Calculated properties

- Mg substituted at the Ru position in non-crystalline Ru50Zr50, mean over sites: PBEsol on r2SCAN geometries (remark: not checked against measurements; a learned potential made the glass; some hops end in hardly any well; sites were chosen for an easy hop of the host's atom) barrier to jump into a neighbouring Ru vacancy 0.66 eV
- Nb substituted at the Ru position in non-crystalline Ru72B28, mean over sites: DFT (r2SCAN) (remark: not checked against measurements; a learned potential made the glass; only 2 sites gave a value; sites were chosen for an easy hop of the host's atom) barrier to jump into a neighbouring Ru vacancy 0.66 eV